First-principles data

With r²SCAN+U, we obtain for a triclinic CaNiP2O7(101) slab [P-1] (2 O termination above Ni, from the bulk band edges) an electron affinity of 3.6 eV. With r²SCAN, we obtain for a hexagonal TbPt2Sn(10-13) slab [P63/mmc] (a half-occupied layer of Sn termination above TbPt2) a Δz of surface Sn (positive away from the slab center) of -0.17 Å. With r²SCAN, we obtain for the (221) surface of cubic SrRuO3 [Pm-3m] (ending in half a plane of RuO2 over SrO) an E_vac − E_F of 4.2 eV. When SrRuO3 (Pnma) is measured, the work function is 5.3 eV (approximate value). With DD-RSH-CAM, we obtain for a Cu-on-Zn antisite defect (Cu_Zn) in wurtz-stannite Cu2ZnSiS4 a (0/−) level relative to the valence band maximum of 0.94 eV and a (0/−) level's depth below the conduction band minimum of 2.36 eV. With r²SCAN, we obtain for a tetragonal LaRhIn5(001) slab [P4/mmm] (2 In termination above Rh and, on the other side, LaIn termination above 2 In) a mean E_surf of 0.86 J m-2 and a half the trace of the mean surface stress tensor (tensile positive) of 1.3 N/m. With HSE06, we obtain for a Ge vacancy (V_Ge) in alpha-quartz GeO2 (remark: v_Ge(-4) may not be converged; v_Ge can rearrange into a lower defect) a metastable (3−/4−) level relative to the valence band maximum of 4.19 eV and a metastable (3−/4−) level's depth below the conduction band minimum of 1.27 eV. With HSE06, we obtain for F at an interstitial site paired with substitutional In (F_i–In_Ge) in Ge an E_b (> 0 is attractive) for (In_Ge–F_i)^{0} formed from In_Ge^{-} + F_i^{+} of 0.61 eV and an E_b (> 0 is attractive) for (In_Ge–F_i)^{2-} formed from In_Ge^{-} + F_i^{-} of -0.27 eV. With HSE06, we obtain for a tetragonal AgCuIn2S4(103) slab [I-42m] (a half-occupied layer of Ag termination above S, from the bulk band edges) an ionization potential (IP) of 5.9 eV.